First-principles data

Calculations on the reaction Ru(tmm)(CO)3 → Ru(tmm)(CO)2* + CO* (Ru(tmm)(CO)3 = tricarbonyl(trimethylenemethane)ruthenium) at a full inhibitor layer of butanoic acid (bound by nPrCOOH → C4H7O2* + ½ H2; 5.6 per nm²), less one molecule per cell, on clean (100) surface of TiN (surface cell area 1.78 nm², p = 10 Pa) with transition-state theory on optB88-vdW//r2SCAN+rVV10 (remark: not checked against measurements; a higher saddle may lie on the way; from a constrained structure, not a true saddle; with estimated vibrations) yield a log10 of the reaction probability per collision (250 °C) of -26.4.

Calculations on the reaction RuO4 → RuO4* (between the inhibitors) at a full inhibitor layer of ethanethiol (bound by EtSH → C2H5S* + ½ H2; 6.3 per nm²) on bare Ru(0001) surface (surface cell area 1.57 nm², p = 10 Pa) with transition-state theory on rev-vdW-DF2//r2SCAN+rVV10 (remark: not checked against measurements; each molecule is taken to wait as the bound ion; from a constrained structure, not a true saddle; the adsorbed precursor is ionized, so this holds only at about one per cell; the inhibitors move aside, over an unknown barrier; the top may be a constrained point on the way into the layer; with estimated vibrations) yield a log10 of the net rate per site in s⁻¹, ignoring competing reactions (150 °C) of -1.3, a log10 of the net rate per site in s⁻¹, ignoring competing reactions (250 °C) of -0.9 and a log10 of the net rate per site in s⁻¹, ignoring competing reactions (350 °C) of -0.7.